DFT results

Within HSE, the (Ge_{Si}–P_{Si}) defect complex in beta-Si3N4 (net spin 0 μB at charge +1 and 1 μB at charge 0) (remark: one charge is never the lowest (negative U)) is found to have a (0/+) level relative to the valence band maximum of 4.59 eV and a donor ionization energy (0/+) of 1.18 eV. atomic Si adsorbed on Si-terminated MnP-type RhSi(011) (axes b < a < c) precovered with 13.9 F per nm² (1.58 nm² cell) was studied in rev-vdW-DF2 (remark: the surface itself rearranges; the layer rearranges into a lower form than its reference; the layer has a lower arrangement that the search missed; the search may have missed a lower arrangement of the layer; may include a further rebuilding of the surface; the layer is metastable), where its minimum bond length from adsorbed-species silicon to surface rhodium equals 2.33 Å and its shortest bond from adsorbate Si to surface Si equals 2.45 Å. Within PBEsol on r²SCAN geometries, Ga dissolved in TaC in Fm-3m, no. 225 (rich limits set by the pure elements or spontaneous vacancies, ignoring other compounds) (remark: the same calculation in r2SCAN missed its lab check) is found to have an equilibrium Ea for C-vacancy-assisted diffusion from the ground-state site, Ta-rich of 4.29 eV and a C-rich equilibrium activation enthalpy of diffusion via V_C, with its most stable site as the zero of energy of 5.57 eV. the gas-phase abstraction Ru(C2H5)Cp(CO)2 + Cl → Ru(CH3CH)Cp(CO)2 + HCl was studied in ωB97X-D3(BJ), where its length of the first reactant's carbon–hydrogen bond undergoing reaction equals 1.10 Å, its Mayer bond order in reactant 1 of the C–H bond involved in the reaction equals 0.95, its Hirshfeld stockholder charge of the first reactant's ruthenium atom equals 0.33 e and its Hirshfeld charge q(C) at the first reactant's reaction site equals -0.20 e.